DFT results

formula  symmetry  method  remark  mixing energy relative to CoIr$_3$ and CoNi$_3$ in the Pm-3m structure [meV atom⁻¹]
CoNi$_2$Ir  P4/mmm, #123  PBEsol  doubtful: the cell and its end members may not have kept one structure  17.87